DFT results

KGaO2 [#164]; PBEsol; polarization-averaged long-wavelength refractive index 1.935; optical anisotropy Δn (ne − no) -0.085
β-Ga2O3, -0.8% axial strain in the [100] direction; PET-MAD-S 1.6 (machine-learned potential); κl,avg (300 K) 16.31 W/(m K); average κL at room temperature (isotopically pure) 16.48 W/(m K) [measured: unstrained Ga2O3 (β, C2/m): thermal conductivity 21 W/(m K)]
MgLuCu2 [Fm-3m]; TM; formation energy from the elements -0.1 eV per atom
MgPb2I6 [#12]; HISS; calculated E_gap 3.4 eV
HfSi5C4Ge2 [#156]; LAK; density of electronic states g(E) within roughly 0.4 eV on either side of the Fermi level 0.183 states/eV per atom
ordered MgSe0.5Te0.5 [#166], ε_biax = -0.8% in the (0001) plane; r2SCAN; cell volume per atom 23 A^3/atom
SrMg2Bi2 [#139], ε_biax = -1% in the (001) plane; HSE06; lowest Γ-point phonon frequency excluding acoustic modes (imaginary reported as negative) 54.73 cm⁻¹
Cs2P2S5O [#44]; HSE06; formation energy from the elements -1.0 eV per atom
BaLaAuS3 [#63], in the BaLaAgS3 lattice; LDA; calculated minimum direct band gap 1.598 eV
Ti4WRu3 [#123]; LDA; formation energy from the elements -0.6 eV per atom
Ba2SrH3O3Br3 [#146], +2% axial strain in the [11-20] direction; PBEsol (remark: without LO-TO splitting); maximum zone-center phonon frequency (no LO-TO splitting) 3586 cm⁻¹
Ba2ZnGa [#123]; PET-OMat-S (machine-learned potential); K0 23 GPa
K2HgSnTe4 [#121]; PET-OMAD-S (machine-learned potential); K0 19 GPa
HfZrW2Ge2 [#107]; PET-OMAD-S (machine-learned potential); lowest Γ-point phonon frequency excluding acoustic modes (imaginary reported as negative) 87.14 cm⁻¹
GeSe [Cmcm]; r²SCAN+rVV10; formation energy from the elements -0.2 eV per atom [measured: GeSe (Pnma): formation enthalpy -0.261 eV/atom (298.15 K, fluorine combustion calorimetry)]
Rh7Co [Fm-3m]; PBEsol+DMFT (remark: not the ground state); largest screened d-shell local moment in the paramagnetic phase 1.061 μB; maximum short-time (τ = 0) d-shell moment 1.752 μB; mass enhancement m*/m 1.558
Ba2CuO4 [#139]; PBEsol; density of electronic states g(E) within roughly 0.2 eV on either side of the Fermi level 0.542 states/eV per atom
B20 PtAl [#198], ε_biax = -1.6% in the (111) plane; CHGNet 0.3.0 (machine-learned potential) (remark: without LO-TO splitting); maximum zone-center phonon frequency (no LO-TO splitting) 292 cm⁻¹
SrAl2O4 [Fd-3m]; PET-MAD-S 1.6+D3(BJ) (machine-learned potential); K0 162 GPa
WVC2 [P-6]; PET-OMat-S (machine-learned potential); arithmetic mean of the Voigt and Reuss shear moduli 142.3 GPa; Hill-averaged Young's modulus 368.4 GPa; single-crystal elastic constant C11 451.4 GPa; single-crystal elastic constant C12 244.3 GPa; single-crystal elastic constant C13 158.8 GPa; single-crystal elastic constant C33 674.4 GPa
ordered InP0.8Sb0.2 [#44], ε_biax = -3.6% in the (100) plane; PBEsol; strain energy 25.73 meV per atom; avg. in-plane stress (+ = tension) -4.294 GPa
vacancy-ordered double perovskite Rb2ZrCl6; HSE06; calculated E_gap 5.0 eV
InSiS3 [P-31m], +1% biaxial strain in the (0001) plane; PET-MAD-S 1.6+D3(BJ) (machine-learned potential) (remark: without LO-TO splitting); maximum zone-center phonon frequency (no LO-TO splitting) 614 cm⁻¹
P2S3 [#14], in the As2S3 lattice; r²SCAN+D3(BJ) (remark: without LO-TO splitting); maximum zone-center phonon frequency (no LO-TO splitting) 495 cm⁻¹
Sr2AgSn3 [#8]; MACE-MPA-0 (machine-learned potential); lowest Γ-point phonon frequency excluding acoustic modes (imaginary reported as negative) 43.69 cm⁻¹
Cd3Hg3SeTe5 [Pmm2]; PBEsol; K0 43 GPa
Cu2Ga3 [#164], uniaxially strained by +2.25% along [0001], zero transverse strain; MGGAC; density of electronic states g(E) within roughly 0.2 eV on either side of the Fermi level 0.346 states/eV per atom
B2 FeSi, ε_biax = +2% in the (111) plane; r2SCAN; lowest Γ-point phonon frequency excluding acoustic modes (imaginary reported as negative) 289.3 cm⁻¹
ZrNbWN3 [#164]; vdW-DF (remark: doubtful: it includes the strain energy of another functional's geometry); formation energy from the elements -1.1 eV per atom
TeO3 [R-3c], -3% biaxial strain in the (11-20) plane; PBEsol; strain energy 21.00 meV per atom; avg. in-plane stress (+ = tension) -10.09 GPa
FeRhCoSi [F-43m], +2% uniaxial strain along [001]; MACE-MPA-0 (machine-learned potential) (remark: without LO-TO splitting); maximum zone-center phonon frequency (no LO-TO splitting) 275 cm⁻¹
Mg3AsClI2 [#6]; r2SCAN; density 3.156 g/cm³; avg. NN distance rNN 2.596 Å; cell parameter a 7.227 Å; lattice parameter b 4.363 Å; c 7.293 Å; lattice parameter β (conventional cell) 90.87 degrees